ordered Ba0.2Sr0.8O (space group C2/m) by HSE06 => closest atom–atom distance 2.520 angstrom
TiVN (space group P21/c) by r²SCAN => closest atom–atom distance 1.995 angstrom